Simulation summary

Task: estimate the HSE06 on r2SCAN geometries result for an O atom (bonded to 2 Ga and 1 Zn; 2.98 Å from the defect) at two interstitial H from a split H2 (charge 0; as one H on metal and a hydroxyl; the metals nearest to either H are In at 1.7 Å, Zn at 2.5 Å, Ga at 2.6 Å, In at 2.6 Å and Ga at 3.0 Å) in amorphous In-Ga-Zn-O (In:Ga:Zn = 2:1:1) (remark: such values missed their lab check; a learned potential made the glass; the structure isn't a minimum in HSE06).
Answer: quadrupole coupling C_Q of ¹⁷O 4.45 MHz

Task: estimate the DFT (PBEsol) result for hafnium at the coincidence-lattice interface between Ru(0001) and the O-terminated (0001) face of α-quartz SiO₂ (interfacial solute density of one atom per 0.82 nm², 13:4 surface cells in coincidence at 13.9°, SiO₂ side strained by -0.9% and -0.9%) (remark: the same calculation in r2SCAN missed its lab check; an idealized interface, with no sites tried inside the SiO2; the fracture surfaces are metastable; the bare oxygen-rich face may have a lower form).
Answer: Rice-Wang change in the work of separation per solute atom (negative if embrittling) (solute on the Ru fracture surface) 2.46 eV

Task: estimate the r2SCAN ΔSCF result for a defect pair of N substituting for O and N substituting for O in α-quartz germanium dioxide (P3₁21) (charge 0, atom: O with 2 Ge at 1.77 Å, 2.4 Å from the defect) (remark: such values missed their lab check).
Answer: core-level O 1s binding-energy shift (relative to the perfect crystal) 0.15 eV, initial-state part of the O 1s shift (relative to the perfect crystal) 0.27 eV and final-state (screening) part of the O 1s shift (relative to the perfect crystal) -0.12 eV

Q: What does DD-r2SCAN give for C on N's site in BN (F-43m) (net spin 0 μB at charge +1 and 1 μB at charge 0) (remark: such values missed their lab check)?
A: The emission width at 0 K (electron capture at charge +1) is 0.78 eV.

Task: estimate the optB88-vdW//rev-vdW-DF2 result for single H atom on Al₃Sc(111) (Al/Sc termination) with 4.3 preadsorbed N(CH₃)₂ per nm² (lateral cell area: 1.16 nm²) (remark: the same calculation in rev-vdW-DF2 missed its lab check on clean surfaces).
Answer: formation energy (against H2(g)) -0.30 eV and change in adsorption energy from the clean surface (positive if weaker) 0.13 eV

Q: What does r2SCAN-D4//ωB97X-D3(BJ) give for the gas-phase abstraction Ni(EtCp)2 + CH3 → Ni(cyclo[C(CH2CH2)CHCHCHCH])(EtCp) + CH4 (remark: the same calculation in ωB97M-V missed its lab check on activation energies; spin-contaminated)?
A: The activation enthalpy at 298 K (from separated reactants, doublet path) is 38.9 kJ/mol.

Task: estimate the r2SCAN meta-GGA result for an O atom (bonded to 4 In; 3.36 Å from the defect) at an O vacancy holding two H (charge +2; as one H on metal and a hydroxyl; the missing O was bonded to 2 In and 2 Zn; nearest metals Zn at 1.9 Å, In at 2.1 Å, Zn at 2.6 Å, In at 3.0 Å and In at 3.6 Å) in amorphous In-Zn mixed oxide with a molar In-to-Zn ratio of 1:1 (remark: such values missed their lab check; a learned potential made the glass).
Answer: quadrupole coupling C_Q of ¹⁷O -2.41 MHz and field-gradient asymmetry η 0.43

Task: estimate the RPBE on rescaled PBEsol geometries result for a kink in the close-packed ledges of alternating A and B character on the (0001) surface plane of titanium (Ti) (P6₃/mmc) (no reconstruction, from the (1̄ 3 2̄ 18) vicinal surface with 9.0 Å wide terraces and a kink-kink distance of 7.2 Å, average of A- and B-type steps) (remark: the same calculation in r2SCAN+rVV10 missed its lab check; not converged with the slab's thickness or the k-mesh).
Answer: kink formation energy 96 meV, mean distance between thermal kinks (estimated at 25 °C for independent kinks) 6.4 nm, mean distance between thermal kinks (estimated at 200 °C for independent kinks) 1.8 nm and mean distance between thermal kinks (estimated at 400 °C for independent kinks) 1.0 nm